Cl_O in a-InGaZnO4 (cooling rate 3 K/ps), O site coordinated by one Ga (1.88 Å), two Zn (2.02, 2.10 Å) and one In (2.29 Å) in the pristine host by HSE06 (relaxed in HSE06) (remark: a learned potential made the glass; not checked against measurements; one site in one model; includes a lasting rearrangement of the glass) -> transition level (+1/-1) below E_c -0.93 eV